Simulation summary

tetragonal Ga4 Hf1 Ru5 [P4/mmm, No. 123]; DFT-r2SCAN; saturation magnetisation μ_0M_s 0.065 T; spin polarisation at the Fermi level -22 %
orthorhombic Cs2 Mn1 O4 [Pnma, No. 62]; r2SCAN+U; saturation magnetisation μ_0M_s 0.079 T
orthorhombic Cs2 Mn1 O4 Rb1 [Imm2, No. 44]; r2SCAN+U; saturation magnetisation μ_0M_s 0.13 T
monoclinic Ag1 Pb1 Pu1 Se3 [P2$_1$/m, No. 11]; r2SCAN+rVV10; saturation magnetisation μ_0M_s 0.37 T
orthorhombic Mn3 Ta2 Ti3 [Immm, No. 71]; DFT-r2SCAN; saturation magnetisation μ_0M_s 0.32 T; spin polarisation at the Fermi level -55 %
rhombohedral Cl3 Eu1 Rb1 [R3c, No. 161]; r2SCAN+rVV10; saturation magnetisation μ_0M_s 0.49 T
tetragonal Cr1 Mn3 V2 [P4/mmm, No. 123]; DFT-r2SCAN; saturation magnetisation μ_0M_s 0.15 T; spin polarisation at the Fermi level 72 %
BaAm2S4 [Pnma]; r2SCAN+rVV10; saturation magnetisation μ_0M_s 0.76 T; spin polarisation at the Fermi level 100 %
triclinic As1 Li1 Np1 O6 [P$\bar{1}$, No. 2]; DFT-r2SCAN; saturation magnetisation μ_0M_s 0.091 T
orthorhombic Co1 Ga3 Y4 [Pmm2, No. 25]; DFT-r2SCAN; saturation magnetisation μ_0M_s 0.064 T; spin polarisation at the Fermi level 10 %
tetragonal Ni15 Ti1 Zn4 [P4/mmm, No. 123]; DFT-r2SCAN; saturation magnetisation μ_0M_s 0.31 T; spin polarisation at the Fermi level -62 %
monoclinic Eu2 O4 Si1 [P2$_1$/c, No. 14]; DFT-r2SCAN; saturation magnetisation μ_0M_s 1.68 T [experimental value: Eu2 O4 Si1 (orthorhombic, Pnma): saturation moment per atom 1.71 μB (powder, 0 K)]
orthorhombic Cr2 Cu1 O8 W1 [Cmmm, No. 65]; r2SCAN+U; saturation magnetisation μ_0M_s 0.29 T; spin polarisation at the Fermi level 100 %
trigonal Cl6 Na1 Rb1 Ta1 [P$\bar{3}$1c, No. 163]; r2SCAN+rVV10; saturation magnetisation μ_0M_s 0.042 T
monoclinic B3 Fe4 [C2/c, No. 15]; DFT-r2SCAN; saturation magnetisation μ_0M_s 1.66 T; spin polarisation at the Fermi level -25 %
cubic Am1 Cl6 Cs2 Cu1 [Fm$\bar{3}$m, No. 225]; r2SCAN+rVV10; saturation magnetisation μ_0M_s 0.25 T; spin polarisation at the Fermi level 100 %